Computed values

GGA-PBEsol predicts that the (010) facet of monoclinic Sc2Ag2SnS6 (space group C2/m, monoclinic) (thickness t = 11.2 Å) has an E_surf of 0.85 J m-2. GGA-PBEsol predicts that the neutral Cl vacancy (4-fold site) in monoclinic Sc4BBrCl4 (space group C2/m, monoclinic) (periodic cell with 30 atoms) has an electronic density of states near the Fermi level (within about 0.4 eV) of 0.462 states/eV per atom. GGA-PBEsol gives the (010) facet of orthorhombic WAlO4 (space group Cmmm, orthorhombic) (thickness t = 6.6 Å) a workfunction of 5.30 eV. r2SCAN+rVV10 predicts that the (11-20) facet of rhombohedral KBiSSe (space group R3m, rhombohedral) (thickness t = 8.3 Å) has a calculated bandgap of 2.17 eV. LDA gives the (11-20) surface of Cs5CuSb2 (space group R-3m) (9.5 Å film) an electron affinity of 1.46 eV. MS-PBEl predicts that orthorhombic Sc8Si4CN (space group Cmmm, orthorhombic) (remark: doubtful: it includes the strain energy of another functional's geometry) has a formation energy of -0.83 eV atom⁻¹. OFR2 gives the neutral Fe vacancy (next to 6 Fe and 2 Rh) in cubic Fe7Rh (space group Im-3m, cubic) (periodic cell with 32 atoms) an electronic density of states near the Fermi level (within about 0.4 eV) of 0.807 states/eV per atom, a spin polarization ratio near the Fermi energy of -21.40 %, a net spin magnetic moment per cell of 75.1 μ_B and a largest on-site spin moment of 2.805 μ_B. HSE06 gives the (110) facet of monoclinic Li2CaI4 (space group C2/m, monoclinic) (thickness t = 13.0 Å) a mean nearest-neighbor separation of 2.767 angstrom, a geometric slab thickness excluding atomic radii of 12.54 angstrom and a min. internuclear distance of 2.622 angstrom. MS1 gives neutral antisite Cr on the Li sublattice (site 2 of 2) in orthorhombic Li5CrCl8 (space group Cmmm, orthorhombic) (periodic cell with 28 atoms) a net spin magnetic moment per cell of 11 μ_B and a largest on-site spin moment of 3.726 μ_B. r²SCAN predicts that B replacing O in anti-CdI2-type dititanium monoxide (1 out of 9) has a substitution energy E_sub of 4.77 eV. HSE06 gives AlB2-type hafnium diboride an electronic density of states near the Fermi level (within about 0.2 eV) of 0.088 states/eV per atom. r²SCAN gives monoclinic Ba2N2F (space group C2/c, monoclinic) a unit cell dimension a of 13.86 angstrom, a b-axis length of 4.194 angstrom, a c-axis length of 7.013 angstrom, a mass density of 5.405 g cm⁻³, a mean nearest-neighbor separation of 2.087 angstrom and a β (conventional cell) of 104.2 degrees. r²SCAN predicts that tetragonal TiPtAu (space group P4/nmm, tetragonal) has a unit cell dimension a of 3.372 angstrom, a c-axis length of 8.538 angstrom, a mass density of 15.05 g cm⁻³, a mean nearest-neighbor separation of 2.695 angstrom and a min. internuclear distance of 2.673 angstrom. vdW-DF-C09 gives neutral antisite Ga on the P sublattice (site 3 of 6) in monoclinic In2Ga2P3As (space group Pm, monoclinic) (periodic cell with 32 atoms) a largest on-site spin moment of 0.002 μ_B. r²SCAN predicts that trigonal Co3Cu4Al (space group P3m1, trigonal) has an electronic density of states near the Fermi level (within about 0.4 eV) of 0.515 states/eV per atom, a spin polarization ratio near the Fermi energy of -45.64 % and a largest on-site spin moment of 1.924 μ_B. GGA-PBEsol predicts that hexagonal ZrNi2Si (space group P6_3/mmc, hexagonal) (remark: without LO-TO splitting) has a maximum zone-center phonon frequency (no LO-TO splitting) of 363 cm^-1.